Simulation summary

Q: What does HSE06 on r²SCAN geometries give for an O atom (bonded to 1 In, 1 Ga and 2 Zn at 1.88 to 2.29 Å) in amorphous InGaZnO4 of low density (5.24 g/cm³) (defect-free, quenched sample 8) (remark: such values missed their lab check; a learned potential made the glass; the sign means little, as η is near 1)?
A: The quadrupole coupling C_Q of ¹⁷O is -1.73 MHz.